DFT results

* orthorhombic Nd₂Tl₃Zn₃ (Pmmm): PET-OMat-S (machine-learned potential) formation energy from the elements -0.23 eV per atom
* tetragonal AlO₄Ta (P4̄m2): DFT-r2SCAN (remark: doubtful: it includes the strain energy of another functional's geometry) formation energy from the elements -2.96 eV per atom